LAK on r2SCAN geometries run on a-InGaZnO4 cooled at a rate of 3 × 10¹² K/s, O atom (bonded to 3 In and 1 Zn at 2.11 to 2.17 Å), undefected host, quenched structure no. 3 (remark: such values missed their lab check; a learned potential made the glass) finished: ¹⁷O quadrupolar coupling constant C_Q = 3.31 MHz